near-interface Si dangling bond with two Si and one Ge back-bonds in the HfO2/SiO2/Si-strained Si0.75Ge0.25(001) stack, 0.4 Å into the Si0.75Ge0.25 from interface 1, the upper (001) face of Si0.75Ge0.25 against SiO2, total charge -1, reaction: Si-H → H in one of that atom's back bonds
functional: r2SCAN
remark: one path at one site in one model; the bonds that change differ from those named; the same calculation in HSE06 missed its lab check
reverse reaction barrier: 0.32 eV

a Si dangling bond (backed by three O) near the interface of SiO2 on Si0.5Ge0.5(001) strained to Si, 3.6 Å into the amorphous SiO2 from interface 2, total charge 0, reaction: Si-H + HF → Si-F + H2
functional: HSE06
remark: one path at one site in one model; not checked against measurements
reverse reaction barrier: 2.68 eV

α-cristobalite SiO2(101) with 4.9 single silanols per nm², reaction O-Ru(EtCp)* + H2O → O-Ru(OH)* + EtCpH (co-reactant's ligand exchange; following O-H* + Ru(EtCp)(dmpd) → O-Ru(EtCp)* + Hdmpd; the grafted Ru is bonded to one O and one OH of the surface; dmpd = 2,4-dimethylpentadienyl), 1.63 nm² cell
functional: RPBE//r2SCAN+rVV10
remark: r2SCAN+rVV10 missed its lab check on barriers; a lower path may exist; a spin crossing wasn't calculated
activation energy of the reverse step, largest rise from a minimum to a saddle: 0.48 eV

Ta(110) with 3.3 F per nm² on its terrace, etch step *TaF3 + *F → TaF4(g) (the Ta is an adatom, and takes F from the terrace), 1.23 nm² cell
functional: rev-vdW-DF2//r2SCAN+rVV10
remark: not checked against measurements; a lower path may exist
ETS − E_products(ads): 0.61 eV

chlorinated m-HfO2(-111), Cl areal density 9.2 × 10¹⁴ cm⁻², ligand transfer Cl* + HI → I* + HCl, which hands I to a top Hf atom (originally bonded to 4 O and 3 Cl), 1.31 nm² cell
functional: RPBE//r2SCAN+rVV10
remark: r2SCAN+rVV10 missed its lab check on barriers; a far lower form of the product probably exists; a lower path may exist; includes the strain of a crowded layer; the saddle may be that of another motion
ETS − E_products(ads): 0.26 eV

Ga3≡N• dangling bond near the Al₂SiO₅/GaN(0001) interface, 1.0 Å into the GaN from interface 2, the N face, (000-1), of GaN against Al2SiO5, total charge 0, reaction: N-H → bare N + H on a nearby anion
functional: r2SCAN
remark: one path at one site in one model; the products have a lower arrangement; not checked against measurements
reverse reaction barrier: 0.11 eV
energy of the final state relative to the initial state: 1.75 eV

As• defect bonded to one each of Al, Ga and In near the Al2O3/In0.5Ga0.5As(001) (As-terminated) interface, 1.0 Å into the In0.5Ga0.5As from interface 2, the lower As-terminated (001) face of In0.5Ga0.5As against Al2O3, total charge 0, reaction: As• + H2O → As-OH + H
functional: RPBE
remark: one path at one site in one model; a route with other bond changes is lower; the released atom ends up bonded, not free; an end point may not be fully relaxed; the climb out of an intermediate well exceeds this barrier; more than one step, with one saddle converged; HSE06 and r2SCAN have different tops; not checked against measurements
reverse reaction barrier: 0.69 eV

NH2/NH-terminated β-Si3N4(10-10) (4.5 NH2/nm², 4.5 NH/nm²), etch step (*N)3Si(NH2) + HCl(g) → (*N)3SiCl + NH3(g) (HCl replacing NH2), 1.32 nm² cell
functional: rev-vdW-DF2//r2SCAN+rVV10
remark: r2SCAN+rVV10 missed its lab check on barriers; a higher saddle may lie on the way; a lower path may exist; the saddle covers only a later part of the step; the saddle covers only part of the step
transition-state energy relative to the adsorbed products: 0.51 eV

amorphous Ta2O5 with 4.7 OH per nm², etch step *Ta + *OH + HCl(g) → *Ta-Cl + H2O(g) (HCl turning OH into H2O), 1.27 nm² cell
functional: HSE06-D3(BJ)//r2SCAN+rVV10
remark: not checked against measurements; a barrierless path may exist; a higher saddle may lie on the way; one patch of a glass that a learned potential made; the saddle covers only a later part of the step; the saddle covers only part of the step; the surface is metastable, as it has a lower form
ETS − E_products(ads): 0.07 eV

a C dangling bond (backed by three Si, a C adatom over a second-layer C) near the interface of SiO2 on the polar faces of 4H-SiC, 0.5 Å into the amorphous SiO2 from interface 1, the Si face, (0001), of 4H-SiC against SiO2, total charge 0, reaction: C• + HF → C-F + H
functional: HISS
remark: one path at one site in one model; a route with other bond changes is lower; the released atom ends up bonded, not free; an end point may not be fully relaxed; the climb out of an intermediate well exceeds this barrier; more than one step, with one saddle converged; not checked against measurements
reverse reaction barrier: 2.32 eV

slab of Si(110) whose top-layer atoms are each capped with one H, etch step (*Si)(*SiH)2Si• + SF4(g) → (*Si)(*SiH)2SiF + SF3(g) (the dangling bond taking F from SF4), 1.25 nm² cell
functional: HSE06-D3(BJ)//r2SCAN+rVV10 with a ωB97M-V cluster correction
remark: r2SCAN+rVV10 missed its lab check on barriers; its electronic state is in doubt; semilocal DFT tends to lower or remove radicals' barriers
transition-state energy relative to the adsorbed products: 2.14 eV

H-passivated Ge(001)-(2×1), reaction Ge2H6(g) + H* → GeH3* + GeH4(g) (exchange with a surface group; the molecule's Ge atom gives one of its own H atoms to the leaving group, and takes the surface's) at a surface Sn atom next to Ge, 2.56 nm² cell
functional: RPBE//r2SCAN+rVV10
remark: not checked against measurements; a lower path may exist; the path's product lies well above the lowest
barrier for the back reaction of the adsorbed products: 0.69 eV

an O vacancy near the interface of SiO2 on Si0.75Ge0.25(110) strained to Si, 0.1 Å into the Si0.75Ge0.25 from interface 1, total charge +1, reaction: Si-H-Si → Si-Si + H on a nearby anion
functional: HSE06
remark: one path at one site in one model; the products have a lower arrangement; not checked against measurements
reverse reaction barrier: 1.61 eV
energy of the final state relative to the initial state: 0.27 eV

a Ga dangling bond (backed by three N) near the interface of SiO2 on GaN(1-100), 0.7 Å into the GaN from interface 2, total charge +1, reaction: Ga-H + H on an anion → bare Ga + H2
functional: HISS
remark: one path at one site in one model; not checked against measurements
reverse reaction barrier: 0.35 eV

H-terminated InN(0001) apart from the reaction site, reaction NH2* + H* → NH3(g) (recombinative desorption) at two neighbouring top atoms (In-NH2 and In-H), H on three top atoms in four, 1.30 nm² cell
functional: r2SCAN+rVV10
remark: this method missed its lab check on barriers; a structure isn't fully relaxed; its electronic state is in doubt; the surface rearranged as it relaxed
barrier for the back reaction of the adsorbed products: 1.47 eV
max(Ej − Ei) over all states i and later states j of the reaction path, including the desorbed state: 1.47 eV

H/Ge(001)-(2×1), H-covered everywhere but the reaction site, reaction BCl2* + H* → BCl* + HCl(g) (elimination from an adsorbed fragment; the group's Cl leaves with the other site's H, and its B atom bonds to that site) at the two atoms of one dimer (Ge-BCl2 and Ge-H), 2.56 nm² cell
functional: rev-vdW-DF2//r2SCAN+rVV10
remark: not checked against measurements; other bonds change too
barrier for the back reaction of the adsorbed products: 0.38 eV

an O vacancy near the interface of amorphous SiO2 on β-Ga2O3(-201), 0.9 Å into the β-Ga2O3 from interface 2, total charge +1, reaction: H in the O vacancy → the vacancy + H on a nearby anion
functional: r2SCAN
remark: one path at one site in one model; the products have a lower arrangement; not checked against measurements
reverse reaction barrier: 0.47 eV
energy of the final state relative to the initial state: 1.05 eV

bare MgO(100), ligand transfer O* + SOF2 → O-SOF* + F*, which hands F to a top Mg atom (originally bonded to 5 O), 1.41 nm² cell
functional: rev-vdW-DF2//r2SCAN+rVV10
remark: not checked against measurements; its electronic state is in doubt; other bonds change too; the saddle may be that of another motion
activation energy of the reverse reaction: 0.94 eV

a Si dangling bond (backed by two Si and one O) near the interface of HfSiO4 on Si(001), 0.7 Å into the Si from interface 1, the upper (001) face of Si against HfSiO4, total charge 0, reaction: Si-H + HCl → Si-Cl + H2
functional: RPBE
remark: one path at one site in one model; the products have a lower arrangement; not checked against measurements
reverse reaction barrier: 1.28 eV
energy of the final state relative to the initial state: -0.70 eV

arsenic dangling bond with two Ga back-bond neighbors near the interface between Al2O3 and As-terminated GaAs(001), 0.7 Å into the GaAs from interface 1, the upper As-terminated (001) face of GaAs against Al2O3, total charge 0, reaction: As-H → H in one of that atom's back bonds
functional: RPBE
remark: one path at one site in one model; the bonds that change differ from those named; the products have a lower arrangement; not checked against measurements
reverse reaction barrier: 0.05 eV
energy of the final state relative to the initial state: 1.65 eV

near-interface trivalent silicon (two Si back bonds, one O back bond), HfO2 on Si(001), 0.4 Å into the Si from interface 1, the upper (001) face of Si against HfO2, total charge 0, reaction: Si• + HCl → Si-Cl + H
functional: r2SCAN
remark: one path at one site in one model; the released atom ends up bonded, not free; a doubtful saddle; no saddle lies above both ends; more than one step, with one saddle converged; the path dips below its end; the products have a lower arrangement; not checked against measurements
reverse reaction barrier: 0.89 eV

fluorinated anatase TiO2 (001) surface bearing 4.7 terminal F/nm², etch step HBr(g) → Br (on 1 Ti) + H (on 1 O), with the surface's Ti-F formed (HBr splitting its H-Br bond, starting over Ti and O), 1.28 nm² cell
functional: HSE06-D3(BJ)//r2SCAN+rVV10
remark: not checked against measurements; a higher saddle may lie on the way; the saddle covers only a later part of the step; the saddle covers only part of the step
activation energy of the reverse reaction: 0.76 eV

•Si≡Si3 defect near the SiO2/Si(001) interface in model 3, 0.8 Å into the Si from interface 2, total charge 0, reaction: Si• + HF → Si-F + H
functional: r2SCAN
remark: one path at one site in one model; the released atom ends up bonded, not free; the products have a lower arrangement; not checked against measurements
reverse reaction barrier: 1.41 eV
energy of the final state relative to the initial state: -0.37 eV

AlN(10-10), with one F on each top Al and one H on each top N, etch step *Al + *NH2 + HBr(g) → *Al-Br + NH3(g) (HBr turning NH2 into NH3; once the site has reacted with 1 HBr), 0.93 nm² cell
functional: r2SCAN+rVV10
remark: not checked against measurements; a higher saddle may lie on the way; a lower path may exist; includes the relief of any strain from the step before; the reference surface relaxed to a lower form; the saddle covers only a later part of the step; the saddle covers only part of the step
transition-state energy relative to the adsorbed products: 0.09 eV

GaN(10-10), with one OH on each top Ga and one H on each top N, etch step *Ga + *OH + HF(g) + NH3(g) → *Ga-F + H2O(g) + NH3(g) (HF turning OH into H2O, with NH3 as the proton's relay), 0.99 nm² cell
functional: r2SCAN+rVV10
remark: not checked against measurements; a higher saddle may lie on the way; the saddle covers only a later part of the step; the saddle covers only part of the step
transition-state energy relative to the adsorbed products: 0.21 eV

Si0.5Ge0.5(100)-(2×1), with one F on each dimer atom, etch step (*Ge)(*GeF)(*Si)SiF + F(g) → (*Ge)(*GeF)SiF2 + *Si• (F• breaking the Si-Si back bond), at a site where one Si atom starts bonded to F at 1.59, Si at 2.36, Ge at 2.39, Ge at 2.47 Å, 1.22 nm² cell
functional: rev-vdW-DF2//r2SCAN+rVV10
remark: r2SCAN+rVV10 missed its lab check on barriers; a barrierless path may exist; a structure isn't fully relaxed; its electronic state is in doubt; one random arrangement of the alloy; semilocal DFT tends to lower or remove radicals' barriers; the etchant has already bound at the start; the saddle covers only part of the step; the saddle may be that of another motion
activation energy of the reverse reaction: 0.79 eV

an O dangling bond (backed by one Al) near the interface of amorphous Al2O3 on monolayer MoS2, 0.9 Å into the amorphous Al2O3 from interface 2, total charge 0, reaction: O-H → bare O + H on a nearby anion
functional: HSE06+D3(BJ)
remark: one path at one site in one model; the atom ends bonded to another, not bare; a route with other bond changes is lower; not checked against measurements
reverse reaction barrier: 0.28 eV

a regular O atom near the interface of amorphous SiO2 on rutile SnO2(101), 3.7 Å into the amorphous SiO2 from interface 1, total charge +1, reaction: O-H → H on another O, sought towards the channel's middle
functional: HSE06
remark: one path at one site in one model; a higher saddle may be missing; not checked against measurements
reverse reaction barrier: 1.18 eV

fluorinated α-Al2O3(1-102), with 8.2 terminal F and 8.2 bridging F per nm², etch step *AlF + *O + HF(g) + HF(g) → *AlF-F + *O-H + HF(g), where F is shared with Al (HF splitting its H-F bond over AlF and O, with a second HF as the proton's relay), at a site with one Al that starts bonded to O at 1.83, O at 1.85, O at 1.88, O at 1.94, O at 2.00 and F at 1.93 Å, 1.22 nm² cell
functional: r2SCAN+rVV10
remark: not checked against measurements; a barrierless path may exist; a higher saddle may lie on the way; other bonds change too; the barrier may be largely the molecule's release from another site; the product isn't quite the equation's; the saddle covers only a later part of the step; the saddle covers only part of the step; the surface is metastable, as it has a lower form
transition-state energy relative to the adsorbed products: 2.43 eV